r2SCAN run on BiCd2O6As in Cmc2_1 finished: electronic contribution to the dielectric constant from r2SCAN = 4.16
r2SCAN run on In2Mg3Se6 in R-3m finished: electronic contribution to the dielectric constant from r2SCAN = 6.22
r2SCAN run on LaYSiO4(CN2) in P21/c finished: electronic contribution to the dielectric constant from r2SCAN = 3.82
r2SCAN run on Sn3Se4 in Pbam finished: electronic contribution to the dielectric constant from r2SCAN = 8.89